With PBE0-D3(BJ)//ωB97X-D3(BJ), we obtain for the gas-phase ion-pair formation e⁻ + RuH(hfac)(CO)2 → RuH(CO)2⁺ + hfac⁻ + e⁻ (hfac: hexafluoroacetylacetonato) (remark: not checked against measurements) a 0 K thermochemical threshold energy of 8.17 eV.
With PBE0-D3(BJ)//ωB97X-D3(BJ), we obtain for the gas-phase dissociative electron attachment e⁻ + CoCp(CO)(py) → CoCp(CO)⁻ + pyridine (py: pyridine) (remark: not checked against measurements; a ground state's spin is unsure) a 0 K thermochemical threshold energy of -0.19 eV.
With ωB97M-V//ωB97X-D3(BJ), we obtain for the gas-phase ion-pair formation e⁻ + Se(NH2)(NEt2) → Se(NH2)⁻ + NEt2⁺ (rearranged) + e⁻ (remark: not checked against measurements) a 0 K thermochemical threshold energy of 5.66 eV.
With B2GP-PLYP-D3(BJ)//ωB97X-D3(BJ), we obtain for the gas-phase dissociative ionization e⁻ + TiCl4(py) → TiCl3(py) + Cl⁺ + 2 e⁻ (py: pyridine) (remark: not checked against measurements) a 0 K thermochemical threshold energy of 16.11 eV.
Calculations on the gas-phase dissociative electron attachment e⁻ + SbCl3(NMe3) → SbCl2(NMe3)⁻ + Cl with ωB97M-V//ωB97X-D3(BJ) (remark: not checked against measurements) yield a 0 K thermochemical threshold energy of 1.81 eV.
With ωB97M-V//ωB97X-D3(BJ), we obtain for the gas-phase dissociative electron attachment e⁻ + CrO2(NMe2)2 → CrO(NMe2)2⁻ + O (remark: not checked against measurements; the double hybrid and the other functionals disagree) a 0 K thermochemical threshold energy of 3.13 eV.
With B2GP-PLYP-D3(BJ)//ωB97X-D3(BJ), we obtain for the gas-phase dissociative ionization e⁻ + Sb(tBu)Cl2 → Sb(tBu)Cl⁺ + Cl + 2 e⁻ (remark: not checked against measurements) a 0 K thermochemical threshold energy of 11.08 eV.
Calculations on the gas-phase ion-pair formation e⁻ + BMe2(acac) → BMe(acac)⁺ + CH3⁻ + e⁻ (acac: acetylacetonato) with CCSD(T)//ωB97X-D3(BJ) (remark: not checked against measurements) yield a 0 K thermochemical threshold energy of 8.09 eV.
Calculations on the gas-phase dissociative ionization e⁻ + CoCp(py) → Co(py)⁺ + Cp + 2 e⁻ (py: pyridine) with PBE0-D3(BJ)//ωB97X-D3(BJ) (remark: not checked against measurements) yield a 0 K thermochemical threshold energy of 9.05 eV.
Calculations on the gas-phase dissociative ionization e⁻ + ScH(NEtMe)2 → Sc(NEtMe)2 + H⁺ + 2 e⁻ with B2GP-PLYP-D3(BJ)//ωB97X-D3(BJ) (remark: not checked against measurements) yield a 0 K thermochemical threshold energy of 16.67 eV.
Calculations on the dissociation of an isolated NbF2Cl3 molecule into NbFCl3 and F⁻ upon capture of a free electron with CCSD(T)//ωB97X-D3(BJ) (remark: not checked against measurements; some of this molecule's thresholds have a large triples correction) yield a 0 K thermochemical threshold energy of 1.44 eV.
Calculations on the gas-phase dissociative electron attachment e⁻ + CoCp(CO)(NCMe) → CoCp(NCMe)⁻ + CO (NCMe: acetonitrile) with B2GP-PLYP-D3(BJ)//ωB97X-D3(BJ) (remark: not checked against measurements; a ground state's spin is unsure; spin-contaminated) yield a 0 K thermochemical threshold energy of 0.96 eV.
Calculations on the gas-phase dissociative electron attachment e⁻ + NbF5(NCMe) → NbF4(NCMe)⁻ (rearranged) + F (NCMe: acetonitrile) with B2GP-PLYP-D3(BJ)//ωB97X-D3(BJ) (remark: not checked against measurements) yield a 0 K thermochemical threshold energy of 3.10 eV.
With PBE0-D3(BJ)//ωB97X-D3(BJ), we obtain for the gas-phase ion-pair formation e⁻ + In(NMe2)3 → In(NMe2)2⁻ + NMe2⁺ (rearranged) + e⁻ (remark: not checked against measurements) a 0 K thermochemical threshold energy of 6.10 eV.
With r²SCAN-D4//ωB97X-D3(BJ), we obtain for the gas-phase ion-pair formation e⁻ + TaF4(NiPr2) → TaF3(NiPr2)⁺ (rearranged) + F⁻ + e⁻ (remark: not checked against measurements) a 0 K thermochemical threshold energy of 8.80 eV.
Calculations on the gas-phase dissociative ionization e⁻ + Si(OH)(OMe)3 → Si(OH)(OMe)2 + OCH3⁺ (rearranged) + 2 e⁻ with CCSD(T)//ωB97X-D3(BJ) (remark: not checked against measurements) yield a 0 K thermochemical threshold energy of 12.56 eV.
Calculations on the gas-phase dissociative ionization e⁻ + VEt3(OH) → VEt2(OH) + C2H5⁺ + 2 e⁻ with B2GP-PLYP-D3(BJ)//ωB97X-D3(BJ) (remark: not checked against measurements) yield a 0 K thermochemical threshold energy of 10.23 eV.
Calculations on the gas-phase dissociative ionization e⁻ + Ge(NH2)(dmamp) → Ge(NH2)⁺ + dmamp + 2 e⁻ (dmamp: 1-dimethylamino-2-methyl-2-propoxo) with PBE0-D3(BJ)//ωB97X-D3(BJ) (remark: not checked against measurements) yield a 0 K thermochemical threshold energy of 10.81 eV.
Calculations on the gas-phase dissociative electron attachment e⁻ + ZrF4(NCMe) → ZrF3(NCMe) + F⁻ (NCMe: acetonitrile) with CCSD(T)//ωB97X-D3(BJ) (remark: not checked against measurements) yield a 0 K thermochemical threshold energy of 3.12 eV.
With r²SCAN-D4//ωB97X-D3(BJ), we obtain for the gas-phase dissociative electron attachment e⁻ + MnCp(CO)(PH3) → MnCp(CO)⁻ + PH3 (remark: not checked against measurements; a ground state's spin is unsure) a 0 K thermochemical threshold energy of 0.17 eV.
Calculations on the gas-phase dissociative ionization e⁻ + BMe3(OMe2) → BMe2(OMe2) + CH3⁺ + 2 e⁻ with CCSD(T)//ωB97X-D3(BJ) (remark: not checked against measurements) yield a 0 K thermochemical threshold energy of 14.02 eV.
Calculations on the gas-phase ion-pair formation e⁻ + GaMe(NMe2)2 → GaMe(NMe2)⁻ + NMe2⁺ (rearranged) + e⁻ with B2GP-PLYP-D3(BJ)//ωB97X-D3(BJ) (remark: not checked against measurements) yield a 0 K thermochemical threshold energy of 7.78 eV.
Calculations on dissociative electron attachment to gas-phase GeF4(NH3) giving GeF3(NH3)⁻ (a weakly bound complex of fragments) + F with CCSD(T)//ωB97X-D3(BJ) (remark: not checked against measurements) yield a 0 K thermochemical threshold energy of 2.00 eV.
Calculations on the gas-phase ion-pair formation e⁻ + MoCl2(NMe2) → MoCl2⁻ + NMe2⁺ (rearranged) + e⁻ with ωB97M-V//ωB97X-D3(BJ) (remark: not checked against measurements) yield a 0 K thermochemical threshold energy of 6.72 eV.
With r²SCAN-D4//ωB97X-D3(BJ), we obtain for the gas-phase dissociative ionization e⁻ + Pd(NH2)(acac) → Pd(acac)⁺ + NH2 + 2 e⁻ (acac: acetylacetonato) (remark: not checked against measurements) a 0 K thermochemical threshold energy of 9.58 eV.
Calculations on the gas-phase dissociative electron attachment e⁻ + SnH3(hmds) → SnH2(hmds) + H⁻ (hmds: bis(trimethylsilyl)amido) with B2GP-PLYP-D3(BJ)//ωB97X-D3(BJ) (remark: not checked against measurements) yield a 0 K thermochemical threshold energy of 2.54 eV.
With r²SCAN-D4//ωB97X-D3(BJ), we obtain for the gas-phase dissociative ionization e⁻ + CoCp(PMe3) → Co(PMe3)⁺ + Cp + 2 e⁻ (remark: not checked against measurements) a 0 K thermochemical threshold energy of 9.40 eV.
With B2GP-PLYP-D3(BJ)//ωB97X-D3(BJ), we obtain for the gas-phase dissociative ionization e⁻ + Ti(CH2tBu)Cl3 → TiCl3 + CH2tBu⁺ (rearranged) + 2 e⁻ (remark: not checked against measurements) a 0 K thermochemical threshold energy of 8.77 eV.
With r²SCAN-D4//ωB97X-D3(BJ), we obtain for the gas-phase dissociative ionization e⁻ + TeH(NHtBu) → TeH⁺ + NHtBu + 2 e⁻ (remark: not checked against measurements) a 0 K thermochemical threshold energy of 10.81 eV.
Calculations on the gas-phase ion-pair formation e⁻ + Cu(nacnac)(NH3) → Cu(NH3)⁻ (as loosely held pieces) + nacnac⁺ (rearranged) + e⁻ (nacnac: N,N'-dimethyl-2,4-pentanediiminato) with B2GP-PLYP-D3(BJ)//ωB97X-D3(BJ) (remark: not checked against measurements) yield a 0 K thermochemical threshold energy of 7.53 eV.
With CCSD(T)//ωB97X-D3(BJ), we obtain for the gas-phase dissociative ionization e⁻ + AuMe3(PMe3) → AuMe3 + PMe3⁺ + 2 e⁻ (remark: not checked against measurements) a 0 K thermochemical threshold energy of 9.70 eV.
With CCSD(T)//ωB97X-D3(BJ), we obtain for the gas-phase dissociative ionization e⁻ + Mg(iPr)2 → Mg(iPr) + iPr⁺ + 2 e⁻ (remark: not checked against measurements) a 0 K thermochemical threshold energy of 9.56 eV.